Calculated properties

crystal, space group, case, method, remark, result
ZnAl2As2Te, Cmc21, -, "r²SCAN, without spin-orbit coupling, at 300 K", -, "m*_DOS,e 0.53 m_0; DOS effective mass md* for holes 0.81 m_0"
ordered AcTe0.5Se0.5, R-3m, -, "r²SCAN+rVV10, harmonic", -, "r2SCAN-calculated lowest optical vibrational frequency at Γ (minus sign for imaginary modes) 81 cm⁻¹; largest vibrational wavenumber at the Brillouin-zone centre (r2SCAN, LO shift omitted) 169 cm⁻¹; softest cell-doubling zone-boundary phonon in r2SCAN (imaginary frequencies given as negative) 45 cm⁻¹; largest imaginary phonon frequency (r2SCAN, given as negative, 0 if none) 0 cm⁻¹; phonon cutoff frequency from r2SCAN 171 cm⁻¹; phonon DOS centroid (r2SCAN) 100 cm⁻¹"
Mg2HgZn2S5, C2, point defect P_S, "the study of a defect (r²SCAN+rVV10, along one configuration coordinate)", -, width of the acceptor-related luminescence band at room temperature 0.39 eV; defect Huang-Rhys factor S 13.8
Hf7AsO16, P1, -, DFT-r2SCAN, -, enthalpy of formation -3.4 eV per atom
Ba2Ta7O8NS, P4/nmm, -, DFT-r2SCAN, -, G 97 GPa; E 242 GPa
NiGaGe, R-3m, -, DFT-r2SCAN, -, volume per atom 15 Å³ per atom
LiZnBeAlS4, Pc, -, G0W0 with spin-orbit coupling, -, calculated band-gap energy 5.4 eV
CaHgMo2O8, I-4, (112) face, DFT-r2SCAN, -, surface formation energy 0.5 J/m^2
NaBiF6 (sodium hexafluorobismuthate), R-3, -, DFT-HSE06, -, enthalpy of formation -2.2 eV per atom
Si9O2N6, P2_1, (10-2) face, DFT-r2SCAN, may be polar, surface formation energy 1.9 J/m^2
HgAl2O4, Fd-3m, -, "r²SCAN+rVV10, averaged at 300 K", -, mean hole effective mass mh* 1.15 m_0
CdZn3As2Cl2, Pmc2_1, -, r²SCAN+rVV10, -, net magnetization 0.0 μB per atom